Computed values

compound	symmetry	method	result	expt.
ZnBe₃Se₄	P4̄3m	r²SCAN shifted to the HSE06 gap	RI (long-wavelength limit) 2.39; electronic part of the relative permittivity (εel) 5.70; index of refraction at 589 nm 2.48; Abbe number 21; direct absorption edge (α = 1 μm⁻¹) 3.99 eV; calculated blueshift of the absorption onset from the bandgap 0.43 eV	-
polonium(IV) fluoride	I4₁/amd	r²SCAN shifted to the HSE06 gap + SOC	RI (long-wavelength limit) 1.85; electronic part of the relative permittivity (εel) 3.41; index of refraction at 589 nm 1.89; birefringence in the long-wavelength limit 0.046; birefringence Δn at 589 nm 0.053; Abbe number 24	-
CsTl₂F₇	Cmmm	r²SCAN shifted to the HSE06 gap	RI (long-wavelength limit) 1.62; electronic part of the relative permittivity (εel) 2.61; index of refraction at 589 nm 1.64; birefringence in the long-wavelength limit 0.024; birefringence Δn at 589 nm 0.028; Abbe number 34	-
SrCaAg₂Cl₆	R3	r²SCAN+rVV10 shifted to the HSE06 gap	RI (long-wavelength limit) 1.77; electronic part of the relative permittivity (εel) 3.14; index of refraction at 589 nm 1.80; birefringence in the long-wavelength limit 0.005; birefringence Δn at 589 nm 0.004; Abbe number 38	-
difluorophenol	P2₁2₁2₁	r²SCAN+rVV10 shifted to the HSE06 gap	RI (long-wavelength limit) 1.72; electronic part of the relative permittivity (εel) 2.95; index of refraction at 589 nm 1.76; birefringence in the long-wavelength limit 0.049; birefringence Δn at 589 nm 0.056; Abbe number 25	-
Na2BeGeCl6	R3	r²SCAN+rVV10 shifted to the HSE06 gap	RI (long-wavelength limit) 1.74; electronic part of the relative permittivity (εel) 3.04; index of refraction at 589 nm 1.78; birefringence in the long-wavelength limit 0.060; birefringence Δn at 589 nm 0.065; Abbe number 30	-
C4H10ClNO3	P21	r²SCAN+rVV10 shifted to the HSE06 gap	RI (long-wavelength limit) 1.53; electronic part of the relative permittivity (εel) 2.34; index of refraction at 589 nm 1.54; birefringence in the long-wavelength limit 0.054; birefringence Δn at 589 nm 0.057; Abbe number 64	-
K₃TlBr₄	I4/mmm	r²SCAN shifted to the HSE06 gap + SOC	RI (long-wavelength limit) 1.80; electronic part of the relative permittivity (εel) 3.23; index of refraction at 589 nm 1.86; birefringence in the long-wavelength limit 0.039; birefringence Δn at 589 nm 0.060; Abbe number 16	-
LiCuZrS3	P21/m	r²SCAN shifted to the HSE06 gap	RI (long-wavelength limit) 2.99; electronic part of the relative permittivity (εel) 8.91; index of refraction at 589 nm 3.40; birefringence in the long-wavelength limit 0.445; birefringence Δn at 589 nm 0.722; direct absorption edge (α = 1 μm⁻¹) 1.36 eV	-
CdAtBr	P21/m	r²SCAN+rVV10 shifted to the HSE06 gap	RI (long-wavelength limit) 2.25; electronic part of the relative permittivity (εel) 5.04; index of refraction at 589 nm 2.39; birefringence in the long-wavelength limit 0.052; birefringence Δn at 589 nm 0.104; direct absorption edge (α = 1 μm⁻¹) 2.63 eV	-
InNbCl₆	C2/m	r²SCAN+rVV10 shifted to the HSE06 gap	RI (long-wavelength limit) 2.24; electronic part of the relative permittivity (εel) 5.03; index of refraction at 589 nm 2.50; birefringence in the long-wavelength limit 0.104; birefringence Δn at 589 nm 0.239; direct absorption edge (α = 1 μm⁻¹) 2.45 eV	-
Na₃Sc₂SbTe₆	C2/m	r²SCAN+rVV10 shifted to the HSE06 gap	RI (long-wavelength limit) 3.05; electronic part of the relative permittivity (εel) 9.32; index of refraction at 589 nm 3.97; birefringence in the long-wavelength limit 0.385; birefringence Δn at 589 nm 1.136; direct absorption edge (α = 1 μm⁻¹) 2.23 eV	-
CrAsS₃	Pnma	r²SCAN+rVV10 shifted to the HSE06 gap	RI (long-wavelength limit) 3.07; electronic part of the relative permittivity (εel) 9.40; index of refraction at 589 nm 3.61; birefringence in the long-wavelength limit 0.136; birefringence Δn at 589 nm 0.236; direct absorption edge (α = 1 μm⁻¹) 1.98 eV	-
MnZrV₂O₆	P1	r²SCAN+U shifted to the HSE06 gap	RI (long-wavelength limit) 2.23; electronic part of the relative permittivity (εel) 4.95; index of refraction at 589 nm 2.38; birefringence in the long-wavelength limit 0.144; birefringence Δn at 589 nm 0.241; direct absorption edge (α = 1 μm⁻¹) 2.49 eV	-
Ba₂PdHfO₆	Fm3̄m	r²SCAN shifted to the HSE06 gap	RI (long-wavelength limit) 2.35; electronic part of the relative permittivity (εel) 5.52; index of refraction at 589 nm 2.48; Abbe number 12; direct absorption edge (α = 1 μm⁻¹) 2.98 eV; calculated blueshift of the absorption onset from the bandgap 0.09 eV	-
CsInIBr	Pm	r²SCAN+rVV10 shifted to the HSE06 gap	RI (long-wavelength limit) 2.05; electronic part of the relative permittivity (εel) 4.19; index of refraction at 589 nm 2.18; birefringence in the long-wavelength limit 0.220; birefringence Δn at 589 nm 0.289; direct absorption edge (α = 1 μm⁻¹) 2.71 eV	-
Tl₂V₈O₂₁	C2/m	r²SCAN shifted to the HSE06 gap	RI (long-wavelength limit) 2.37; electronic part of the relative permittivity (εel) 5.63; index of refraction at 589 nm 2.55; birefringence in the long-wavelength limit 0.127; birefringence Δn at 589 nm 0.250; direct absorption edge (α = 1 μm⁻¹) 2.57 eV	-
LB4	I4₁cd	r²SCAN shifted to the HSE06 gap	RI (long-wavelength limit) 1.57; electronic part of the relative permittivity (εel) 2.47; index of refraction at 589 nm 1.58; birefringence in the long-wavelength limit 0.041; birefringence Δn at 589 nm 0.042; Abbe number 90	refractive index 1.5228 (single crystal, at 2325.42 nm, along c, 298 K), size of the birefringence 0.055 (at 1014 nm)
LiInF4	Pbcn	r²SCAN shifted to the HSE06 gap	RI (long-wavelength limit) 1.48; electronic part of the relative permittivity (εel) 2.20; index of refraction at 589 nm 1.49; birefringence in the long-wavelength limit 0.011; birefringence Δn at 589 nm 0.011; Abbe number 81	-
aluminium trifluoride	Im3̄	r²SCAN shifted to the HSE06 gap	RI (long-wavelength limit) 1.36; electronic part of the relative permittivity (εel) 1.85; index of refraction at 589 nm 1.36; Abbe number 160; direct absorption edge (α = 1 μm⁻¹) 11.00 eV; calculated blueshift of the absorption onset from the bandgap 0.59 eV	AlF3 (R-3c): refractive index 1.38 (average index)
C₇H₄CoO₂S	C2/c	r²SCAN+rVV10 shifted to the HSE06 gap	RI (long-wavelength limit) 1.90; electronic part of the relative permittivity (εel) 3.62; index of refraction at 589 nm 1.98; birefringence in the long-wavelength limit 0.188; birefringence Δn at 589 nm 0.166; Abbe number 14	-
KBa2PaO5	Immm	r²SCAN shifted to the HSE06 gap	RI (long-wavelength limit) 1.85; electronic part of the relative permittivity (εel) 3.43; index of refraction at 589 nm 1.88; birefringence in the long-wavelength limit 0.061; birefringence Δn at 589 nm 0.064; Abbe number 36	-
PbCdOCl2	P21/c	r²SCAN shifted to the HSE06 gap	RI (long-wavelength limit) 2.02; electronic part of the relative permittivity (εel) 4.07; index of refraction at 589 nm 2.08; birefringence in the long-wavelength limit 0.022; birefringence Δn at 589 nm 0.023; Abbe number 24	-
Ho₄O₄(BO₃)Cl	P2₁/c	r²SCAN shifted to the HSE06 gap	RI (long-wavelength limit) 1.87; electronic part of the relative permittivity (εel) 3.49; index of refraction at 589 nm 1.89; birefringence in the long-wavelength limit 0.046; birefringence Δn at 589 nm 0.049; Abbe number 53	-